First-principles data

r2SCAN+rVV10 run on Si0.5Ge0.5(100) with Si-OH and Ge-H on every dimer, zigzagging between the two sides of the row, inhibitor layer of (dimethylamino)trimethylsilane (bound by SiMe3(NMe2) + H* → SiC3H9* + C2H7N), 1.22 nm² slab cell, inhibitor loading 0.8 molecules/nm² finished: vdW surface coverage fraction = 0.24, diameter of the largest gap in the layer = 8.6 Å, mean vertical distance from the surface to the molecules' topmost atoms = 3.7 Å
r2SCAN+rVV10 run on clean TiN(100) surface, inhibitor layer of benzaldehyde (bound by benzaldehyde → benzaldehyde*), 1.78 nm² slab cell, inhibitor loading 0.6 molecules/nm² finished: vdW surface coverage fraction = 0.23, diameter of the largest gap in the layer = 10.5 Å, mean vertical distance from the surface to the molecules' topmost atoms = 3.4 Å
r2SCAN+rVV10 run on bare c-TaN(100) (distorted), inhibitor layer of 3-hexyne (bound by hexyne → C6H9* + ½ H2), 1.54 nm² slab cell, inhibitor loading 0.6 molecules/nm² (remark: its electronic state is in doubt) finished: vdW surface coverage fraction = 0.24, diameter of the largest gap in the layer = 9.5 Å, mean vertical distance from the surface to the molecules' topmost atoms = 3.9 Å
r2SCAN+rVV10 run on amorphous RuO2 film on Ru(0001) bearing 3.8 OH/nm² (model of the native oxide on Ru), inhibitor layer of pyridine (bound by pyridine → pyridine*), 1.57 nm² slab cell, inhibitor loading 0.6 molecules/nm² (remark: one patch of a glass that a learned potential made) finished: vdW surface coverage fraction = 0.16, diameter of the largest gap in the layer = 9.9 Å, mean vertical distance from the surface to the molecules' topmost atoms = 4.6 Å
r2SCAN+rVV10 run on H/Ru(0001) (θ = 1 ML, fcc hollows), inhibitor layer of butanethiol (bound by BuSH → C4H9S* + ½ H2), 1.57 nm² slab cell, inhibitor loading 0.6 molecules/nm² (remark: this layer may not form) finished: vdW surface coverage fraction = 0.20, diameter of the largest gap in the layer = 9.5 Å, mean vertical distance from the surface to the molecules' topmost atoms = 5.7 Å
r2SCAN+rVV10 run on bare Mo(110) surface, inhibitor layer of iodoethane (bound by EtI → C2H5* + I*), 1.54 nm² slab cell, inhibitor loading 0.7 molecules/nm² finished: vdW surface coverage fraction = 0.20, diameter of the largest gap in the layer = 9.3 Å, mean vertical distance from the surface to the molecules' topmost atoms = 3.2 Å